First-principles data

According to r²SCAN, an O atom (bonded to 2 Ga and 1 Zn; 3.95 Å from the defect) at an O vacancy (charge 0; the missing O was bonded to 2 In and 1 Zn; nearest metals In at 2.1 Å, In at 2.2 Å, Zn at 2.5 Å, Zn at 2.8 Å and Zn at 3.6 Å) in amorphous InGaZnO4 of low density (4.75 g/cm³) (remark: such values missed their lab check; a learned potential made the glass; the sign means little, as η is near 1) has a quadrupole coupling C_Q of ¹⁷O of -4.02 MHz and a field-gradient asymmetry η of 0.98.
At the HSE06 on r²SCAN geometries level, an O atom (bonded to 1 In and 2 Ga at 1.85 to 2.14 Å) (the higher in coupling of 2 such) in amorphous In-Ga-Zn oxide (In:Ga:Zn = 1:3:2) (defect-free, quenched sample 7) (remark: such values missed their lab check; a learned potential made the glass) shows a quadrupole coupling C_Q of ¹⁷O of 5.94 MHz.
According to LAK on r²SCAN geometries, an O atom (bonded to 3 In and 1 Zn; 3.14 Å from the defect) at an O vacancy (charge +2; the missing O was bonded to 3 In and 1 Zn; nearest metals In at 2.4 Å, Zn at 2.5 Å, In at 2.6 Å, In at 2.6 Å and In at 3.4 Å) in amorphous multicomponent oxide with In, Ga and Zn cations in a mole ratio of 2:1:1 (remark: such values missed their lab check; a learned potential made the glass) has a quadrupole coupling C_Q of ¹⁷O of -2.48 MHz.